Computed values

coherent V film on TiN(111) whose next N plane is entirely O; rev-vdW-DF2 (remark: the same calculation in r2SCAN+rVV10 missed its lab check on wetting; a layer relaxed to another structure in this method; an idealized termination); energy cost per atom of growing monolayer 2 from strain-free bulk metal -0.22 eV; energy cost per atom of growing monolayer 3 from strain-free bulk metal 0.26 eV
splitting of CHCCCHO* into co-products CCCHO* and CH* on the (110) face of molybdenum; r2SCAN+rVV10//rev-vdW-DF2 (remark: the same calculation in rev-vdW-DF2 missed its lab check); transition-state energy relative to the adsorbed reactant 0.74 eV
Ge-doped InP (F-43m, 6.1×10²⁰ cm⁻³, 3.12% of P sites substituted), periodic array of neutral dopants, at the undoped r2SCAN+rVV10 lattice, no spin-orbit coupling; LAK on r2SCAN geometries (remark: not checked against measurements); free holes per dopant 1
aqueous conversion of [Zn(C2H2N3)(H2O)5]⁺ (octahedral, singlet, ligand bound by 1 ring N) to [Zn(C2H3N3)(OH)(H2O)3]⁺ (trigonal bipyramidal, singlet, ligand bound by 1 ring N, protonated at ring N), balanced by liquid water; ligand, in any protonation state: 1,2,3-triazole; LC-ωPBE-D3(BJ)/SMD//B3LYP-D4 with no outer waters (remark: not checked against measurements); standard-state Gibbs free energy change (25 °C) 7.2 kJ/mol
amorphous In-Ga-Zn oxide (In:Ga:Zn = 2:1:2), In atom (neighbours O at 2.10, 2.12, 2.13, 2.14 and 2.18 Å; nearest metal Zn at 2.97 Å; 2.17 Å from the defect) at an O vacancy (charge +2; the missing O was bonded to 3 In; nearest metals In at 2.2 Å, In at 2.9 Å, In at 3.0 Å, Zn at 3.1 Å and Ga at 3.6 Å); HSE06 on r2SCAN geometries (remark: such values missed their lab check, which had only other elements; a learned potential made the glass); ¹¹⁵In C_Q 235 MHz; electric field gradient asymmetry parameter 0.23
HfF4(100), top Hf atom (originally bonded to 6 F) carrying 4 acac (the surface has 4 F fewer), 1.52 nm² cell; r2SCAN+rVV10 (remark: a state may be metastable; crowded by its periodic images); Bader charge q of the hafnium atom 2.83 e; total Bader charge on the ligands -2.42 e; Δz(Hf), outward positive 1.68 Å; minimum Hf-surface bond length 2.15 Å; number of bonds still linking the Hf atom to the surface 2
gaseous MoCl5(NCO); PBE0-D3(BJ); smallest Mo-Cl interatomic distance, central atom to ligand 2.276 Å; d_max(Mo-Cl), center to ligand 2.286 Å; Mo-N bond length (central atom to ligand) 1.920 Å; intrinsic atomic orbital charge on the central Mo 1.36 e; Bader partial charge on the Mo centre 2.42 e
NH2/NH-terminated amorphous Si3N4 (4.3 NH2/nm², 4.3 NH/nm²), bis(ethylcyclopentadienyl)ruthenium adsorbed on a full inhibitor layer of butanoic acid (bound by nPrCOOH + NH2* → C4H7O2* + NH3; 4.3 per nm²), 1.16 nm² cell; transition-state theory on HSE06-D3(BJ)//r2SCAN+rVV10 (remark: not checked against measurements; one patch of a glass that a learned potential made; the slab has a lower form; with estimated vibrations); Arrhenius desorption activation energy of the intact molecule at 250 °C 0.70 eV; 150 °C rate constant for desorption as the intact molecule, as log10(k/s⁻¹) 9.9; 250 °C rate constant for desorption as the intact molecule, as log10(k/s⁻¹) 11.5; 350 °C rate constant for desorption as the intact molecule, as log10(k/s⁻¹) 12.6
two-atom system of uncharged S and Ir in free space, lowest electronic state found, relative to the separate atoms; scalar-relativistic r2SCAN (remark: not checked against measurements; lacks spin-orbit coupling, which matters here); interaction potential at an internuclear distance of 1 Å 123.9 eV; interaction potential at an internuclear distance of 1.1 Å 75.27 eV; interaction potential at an internuclear distance of 1.2 Å 44.71 eV; interaction potential at an internuclear distance of 1.3 Å 25.48 eV; interaction potential at an internuclear distance of 1.4 Å 13.32 eV; interaction potential at an internuclear distance of 1.5 Å 5.644 eV
Al adatom defect in free-standing monolayer MoSe2 (2H phase); dielectric-dependent range-separated hybrid r2SCAN (remark: depends on the cell's size; such values missed their lab check); trap level Et − Ev (+/0) 1.65 eV; trap depth Ec − Et (+/0) 0.79 eV; ε(+1/0) vs. vacuum -4.34 eV
gaseous SnH3(CF3), name: trihydrido(trifluoromethyl)tin; ωB97M-V without VV10//ωB97X-D3(BJ) (remark: not checked against measurements); rotationally averaged electronic polarisability in the static limit 8.41 Å3
polar orthorhombic (Pca21) HfO2 with Gd on 6.25% of the cation sites and compensating vacancies on 1.56% of the O sites, stress-free, one quasi-random Hf30Gd2O63 cell, single domain, axis 1 the long one and 3 along the polarization as counted from fluorite; HSE06 (remark: not checked against measurements); elastic stiffness constant C11 354 GPa; elastic stiffness constant C22 398 GPa; elastic stiffness constant C33 395 GPa; elastic stiffness constant C23 128 GPa; elastic stiffness constant C13 104 GPa; elastic stiffness constant C12 138 GPa
CH3OH(a) → CH3O(a) + H(a) on the Pt(111) facet; rev-vdW-DF2; TS O···H distance (bond cleavage) 1.64 Å; imaginary frequency of the transition state (magnitude, rigid slab) 409 1/cm; total net Bader charge of the adsorbed species in the TS geometry -0.13 e; ZPE(TS) − ZPE(reactant state) -0.18 eV
V⁻ + NH2 channel in DEA to V(NH2) in the gas phase; PBE0-D3(BJ)//ωB97X-D3(BJ) (remark: not checked against measurements); thermodynamic energy threshold E_thr at 0 K 2.99 eV
ruthenium in P63/mmc, #194, substitutional Zr impurity (Zr_Ru); RPBE + defect scattering theory; Δρ0,avg/c in the dilute limit 4.45 μΩ cm per at.%
gaseous Hf(SiMe3)(OMe)3, name: trimethoxo(trimethylsilyl)hafnium; r2SCAN-D4//ωB97X-D3(BJ) (remark: not checked against measurements); IP_vert 7.37 eV; adiabatic ionisation potential (AIP) 6.71 eV
one W atom on free-standing monolayer 1H-WS2 with a vacancy of one W and three of its S neighbours (cut from the upper face); RPBE on r2SCAN+rVV10 geometries (remark: the same calculation in r2SCAN+rVV10 missed its lab check); E_sheet + E_free atom − E_sheet+atom at the most stable site 8.83 eV; energy at the most stable site relative to an adatom on the pristine sheet -8.02 eV
bare W(110), ordered monolayer of the amine C18H39N (R-NH2 → RNH2*, R = octadecyl); r2SCAN+rVV10 on rev-vdW-DF2 geometries (remark: not checked against measurements; a small difference, which magnifies errors); differential reaction energy per molecule from 3.54 to 4.04 molecules/nm² (negative = favorable) -2.2 eV; differential reaction energy per molecule from 4.04 to 4.72 molecules/nm² (negative = favorable) -2.0 eV
amorphous MoO3 surface bearing 4.1 OH groups per square nanometer, a model of the native oxide on Mo metal, reaction Hacac → acac* + H* (by O-H scission; Hacac = acetylacetone (enol)), 1.46 nm² cell; r2SCAN+rVV10 (remark: one patch of a glass that a learned potential made); dTS(H–O) of the bond formed in the reaction 1.21 Å; dTS(O–Mo) of the bond formed in the reaction 1.93 Å; O–H separation at the saddle point for the bond that breaks 1.19 Å; lower bound for the imaginary normal-mode frequency of the first-order saddle point 436 1/cm
γ-indium monoselenide in R3m, #160, P interstitial (P_i), with the pure elements as reservoirs; rev-vdW-DF2 with HSE06 band edges (remark: a lower state may be missing; not checked against measurements); defect formation energy E^f for a mid-gap Fermi level 1.99 eV; thermodynamically stable charge state at EF = E_VBM + Eg/2 0.00 e
Ge_Se point defect in suspended monolayer 2H-WSe2; HSE06 (remark: not checked against measurements); formation energy when neutral (from diamond-structure Ge and solid Se) 3.35 eV
gaseous HfCl3(NEt2), name: trichloro(diethylamido)hafnium; ωB97M-V without VV10//ωB97X-D3(BJ) (remark: not checked against measurements); rotationally averaged electronic polarisability in the static limit 20.7 Å3
gas-phase reaction RuO4 + Si(OH)3(Si(OH)3) → RuO2(OSi(OH)3)2, second reactant: a molecular model of an oxygen vacancy, which is an Si-Si bond; surface modeled: silica; ωB97X-D3(BJ); q(Ru) (Hirshfeld, product) 0.93 e; product Hirshfeld net charge on the reaction-site Si 0.55 e
an isolated pair of neutral P and Hf atoms, lowest electronic state found, relative to the separate atoms; scalar-relativistic PBE0 (remark: not checked against measurements; lacks spin-orbit coupling, which matters here); interaction potential at an internuclear distance of 1.5 Å 11.44 eV; interaction potential at an internuclear distance of 1.6 Å 5.877 eV; interaction potential at an internuclear distance of 1.8 Å -0.739 eV; interaction potential at an internuclear distance of 2 Å -3.367 eV
amorphous SiO2 with 4.1 OH per 100 Å² of surface, reaction O-H* + Ru(EtCp)(dmpd) → O-Ru(EtCp)* + Hdmpd (Ru(EtCp)(dmpd) = (2,4-dimethylpentadienyl)(ethylcyclopentadienyl)ruthenium) at a full inhibitor layer of bis(dimethylamino)dimethylsilane (bound by SiMe2(NMe2)2 + H* → SiC4H12N* + C2H7N; 2.1 per nm²), 1.45 nm² cell, gas at 10 Pa; transition-state theory on optB88-vdW//r2SCAN+rVV10 (remark: not checked against measurements; one patch of a glass that a learned potential made; the slab has a lower form; with estimated vibrations); log₁₀ of the net reaction rate per surface site (s⁻¹) at 150 °C, side reactions ignored -12.5; log₁₀ of the net reaction rate per surface site (s⁻¹) at 250 °C, side reactions ignored -9.1; log₁₀ of the net reaction rate per surface site (s⁻¹) at 350 °C, side reactions ignored -6.8
InGaZnO4 (R3m) with Sb on 11.1% of the In sites (1.4×10²¹ cm⁻³), crystal with Ga and Zn in separate layers, periodic array of neutral dopants, at the undoped r2SCAN lattice, no spin-orbit coupling; HSE06 on r2SCAN geometries (remark: not checked against measurements); calculated mean energy of the Sb s level in the gap (above the valence band edge) 2.09 eV; calculated bottom of the Sb s level in the gap (above the valence band edge) 2.02 eV; calculated top of the Sb s level in the gap (above the valence band edge) 2.16 eV; filling of the Sb s level in the gap 100 %; share on Sb of the Sb s level in the gap 33 %
reaction SeOF(g) → SeO(g) + F(g); PBE0-D3(BJ)//ωB97X-D3(BJ) (remark: not checked against measurements); BDE(0 K) 3.36 eV
monoclinic P21/c Hf0.5Zr0.5O2 with 3.12% cation-site Sr doping and 1.56% of O sites vacant for charge compensation, clamped to the polar phase's (001) plane at +1% biaxial strain, in its own lowest orientation, one quasi-random Zr16Hf15SrO63 cell; r2SCAN+rVV10; effective number of nearest neighbors of O 3.4; mean O bond length 2.141 Å
HCHO* on mixed Ru/Si-terminated RuSi(110) (CsCl structure); RPBE//rev-vdW-DF2 (remark: the same calculation in rev-vdW-DF2 missed its lab check); Ead (negative = bound) -0.35 eV; E_f [CH4(g)/H2O(g)/H2(g) reference] 2.02 eV
gaseous SnMe3(OMe), name: methoxotrimethyltin; ωB97X-D3(BJ); distance from central Sn to ligand C 2.129 Å; tin–oxygen distance 1.980 Å; min ∠C-Sn-C 112 °; largest C–Sn–C bond angle 114 °; smallest angle between Sn–C and Sn–O bonds at the same Sn atom 103 °; maximum C-Sn-O angle 107 °
gas-phase reaction SiCl3(CH2CH2CH3) + Si(O)(OSiH3)3 → SiCl3(CHCH2CH3) + Si(OH)(OSiH3)3, second reactant: a molecular model of a non-bridging oxygen, which is an Si-O radical; surface modeled: silica; ωB97X-D3(BJ); molar activation entropy from infinitely separated reactants along the doublet reaction path at 1 bar and 298 K -222.4 J/(mol K); ZPVE term in the enthalpy barrier for the doublet channel with respect to infinitely separated reactants -5.7 kJ/mol
low-density non-crystalline InGaZnO4 (mass density 4.75 g/cm³), O atom (bonded to 2 In and 1 Zn; 2.74 Å from the defect) at an O vacancy holding one H (charge +1; as H on metal; the missing O was bonded to 2 In and 1 Zn; nearest metals In at 1.7 Å, In at 2.4 Å, Ga at 3.1 Å, Zn at 3.3 Å and In at 3.6 Å); r2SCAN (remark: not checked against measurements; a learned potential made the glass; without the cell's charged background, about 0.2 eV higher per unit of positive charge; with the core hole its sign may differ); initial-state chemical shift of the O 1s binding energy from its mean in the defect-free film -0.02 eV; initial-state O 1s core-level shift (CLS) from the same atom's binding energy in the pristine structure 0.35 eV